Simulation summary

MgCdNp2O8 (Cmmm) by DFT-r2SCAN => electron band mass 3.90 m_0
CuRbS$_4$ (P2$_1$2$_1$2$_1$) by DFT-r2SCAN => average QTAIM atomic volume of Rb 28.2 Å³, average QTAIM atomic volume of Cu 14.1 Å³, average QTAIM atomic volume of S 26.2 Å³